DFT results

[PW6B95-D3(BJ)//ωB97X-D3(BJ)] prereaction complex for the addition MoO₂Br₂(g) + N₂H₄(g) → MoO(NH₂NH)(OH)Br₂(g), singlet state (remark: not checked against measurements): ΔH_298 with respect to the isolated reactants = -76.7 kJ mol⁻¹